Ba₂CaCu₂MoO₈ (space group No. 123); r²SCAN+U; N(EF): 0.11 per eV per atom